Computed values

Calculations on Li4CuFeO4 in P2/m with revPBE yield a calculated band gap of 0.00 eV.
Calculations on Hg5Se4Te in Cm (on the lattice of Cd5Se4Te) with PBEsol+D3(BJ) yield a calculated band gap of 0.00 eV.